Simulation summary

| Compound | Symmetry | Case | Method | Remark | Result | observed |
|---|---|---|---|---|---|---|
| MgZn4SSe4 | Cm | As substituting for Se (site 3 of 4), 1 in 12 | PBE | doubtful | ΔE_sub 2.6 eV | - |
| Cd2HgZn3Se3Te3 | P31m | - | PBEsol | - | largest normal-mode wavenumber at the simulation cell's Brillouin-zone center 193.4 cm⁻¹; HgZnSeTe–CdZnSeTe mixing energy (P3m1 endmembers as reference) 0.246 meV atom⁻¹ | - |
| Sn4S7Se | Pm | neutral S vacancy (site 7 of 7), 24-atom cell, from the pure elements | r²SCAN+rVV10 | doubtful: it includes the strain energy of another functional's geometry | defect formation energy 1.9 eV | - |
| hexagonal La2O3 | P-3m1 | - | PBE+D3(BJ) | doubtful: it includes the strain energy of another functional's geometry | heat of formation -3.4 eV atom⁻¹ | formation enthalpy -1793 kJ/mol (trigonal) |
| BaCdSbF | P4/nmm | - | GLLB-SC | - | calculated band-gap energy 0.5 eV | - |
| Mo3CrN4 | P-6m2 | neutral vacant Mo site (VMo) (site 1 of 2), relative to the pure elements, supercell of 32 atoms | r2SCAN | - | defect formation energy 1.4 eV | - |
| HgZnSe2 | P6_3mc | - | Stillinger-Weber (force field) | - | volume per atom 25 Å^3/atom | - |
| NbMo2S6 | Cm | - | LDA | - | mean density of states in a window of roughly ±0.2 eV centred on EF 0.362 states/eV per atom | - |
| SnGeSi14 | Cm | neutral vacant Si site (VSi) (site 10 of 10), relative to the pure elements, supercell of 32 atoms | WC | doubtful: it includes the strain energy of another functional's geometry | defect formation energy 1.8 eV | - |
| CaTa2O6 (100) | P4_2/mnm | thickness t = 9.8 Å | PET-OMAD-S+D3(BJ) (machine-learned potential) | - | γ_surf 1.3 J/m^2 | - |
| In3Ga2P3Sb2 | Cm | neutral antisite P on the Ga sublattice (PGa) (site 2 of 2), relative to the pure elements, supercell of 30 atoms | PET-OMat-S (machine-learned potential) | - | defect formation energy 1.9 eV | - |
| YScInAlN4 | Pm | - | PBEsol | - | calculated band-gap energy 1.0 eV | - |